Within B3LYP-D4/C-PCM, the intermediate in the aqueous oxidation of the Ge-Si bond of GeH2F-SiH3 (a cluster model of SiGe) by H2O2 (3 further explicit waters, etchant at 1 mol/L, multistep oxidation; at this point: with the bond whole) is found to have a Ge-Si distance (bond to the leaving group) of 2.626 Å.